{"formula": "cubic ordered LiI0.75Cl0.25", "sg": "No. 221", "xc": "rev-vdW-DF2", "remark": "doubtful: it includes the strain energy of another functional's geometry", "formation energy [eV/atom]": -1.55}
{"formula": "LiF", "xc": "HSE06@PBE", "calculated band gap [eV]": 11.43, "measured": "band gap = 13.6 eV (direct)"}